NaCaAsO4 (space group Pnma) by r²SCAN => average net Bader charge per Na atom 0.88 e, average net Bader charge per Ca atom 1.64 e, average net Bader charge per As atom 2.78 e, average net Bader charge per O atom -1.33 e
D019 Fe3Sn (space group P6_3/mmc, No. 194) by r²SCAN => average net Bader charge per Fe atom 0.06 e, average net Bader charge per Sn atom -0.17 e
hexagonal IrScSn (space group P6_3/mmc, No. 194) by r²SCAN => average net Bader charge per Sc atom 1.58 e, average net Bader charge per Ir atom -1.73 e, average net Bader charge per Sn atom 0.16 e
tetragonal BaFeP2Ru (space group I-4m2, No. 119) by r²SCAN => average net Bader charge per Ba atom 1.32 e, average net Bader charge per Fe atom 0.51 e, average net Bader charge per Ru atom -0.15 e, average net Bader charge per P atom -0.84 e
monoclinic Ba2GaPSi (space group P2_1/m, No. 11) by r2SCAN+rVV10 => average net Bader charge per Ba atom 1.30 e, average net Bader charge per Ga atom 0.03 e, average net Bader charge per Si atom -1.13 e, average net Bader charge per P atom -1.50 e
orthorhombic Ni4Si4Ta3 (space group Immm, No. 71) by r²SCAN => average net Bader charge per Ta atom 1.27 e, average net Bader charge per Ni atom -0.62 e, average net Bader charge per Si atom -0.33 e
C38H20F12N4O4Pd2 (space group P-1) by r2SCAN+rVV10 => average net Bader charge per N atom -1.23 e, average net Bader charge per H atom 0.07 e, average net Bader charge per Pd atom 0.90 e, average net Bader charge per C atom 0.38 e, average net Bader charge per O atom -1.13 e, average net Bader charge per F atom -0.67 e
Ba3MgSn3 (space group C2/m) by r²SCAN => average net Bader charge per Ba atom 1.18 e, average net Bader charge per Mg atom 1.30 e, average net Bader charge per Sn atom -1.61 e